Simulation summary

Within rev-vdW-DF2, the band of the C-C stretch of CH3 bonded to C (mixed with the N-C stretch of CH3 bonded to N; the 2nd highest in wavenumber of 3 such; 2 modes per cell) at the reacting site after the step Hf(NEtMe)4 → Hf(NEtMe)3* + NEtMe* on bare beta-Si3N4 (0001) (in-plane cell area of 1.5 nm²) (remark: such values missed their lab check in r2SCAN+rVV10; the product may have lower forms) is found to have an intensity-weighted average harmonic wavenumber of 975 cm⁻¹.